Calculated properties

## NpSi (No. 62)
r²SCAN results
mean atoms-in-molecules (AIM) charge on Np: 1.08 e
mean atoms-in-molecules (AIM) charge on Si: -1.08 e

## NaNp$_{5}$S$_{8}$ (No. 82)
r²SCAN results
mean atoms-in-molecules (AIM) charge on Na: 0.87 e
mean atoms-in-molecules (AIM) charge on Np: 1.86 e
mean atoms-in-molecules (AIM) charge on S: -1.27 e

## Al$_{3}$CuPt$_{4}$Y$_{2}$ (No. 115)
r²SCAN results
mean atoms-in-molecules (AIM) charge on Y: 1.84 e
mean atoms-in-molecules (AIM) charge on Pt: -2.31 e
mean atoms-in-molecules (AIM) charge on Cu: -0.03 e
mean atoms-in-molecules (AIM) charge on Al: 1.87 e

## C$_{15}$H$_{10}$BrClO$_{3}$S (No. 2)
r²SCAN+rVV10 results
mean atoms-in-molecules (AIM) charge on C: 0.04 e
mean atoms-in-molecules (AIM) charge on H: 0.09 e
mean atoms-in-molecules (AIM) charge on O: -1.30 e
mean atoms-in-molecules (AIM) charge on S: 2.71 e
mean atoms-in-molecules (AIM) charge on Br: -0.05 e
mean atoms-in-molecules (AIM) charge on Cl: -0.26 e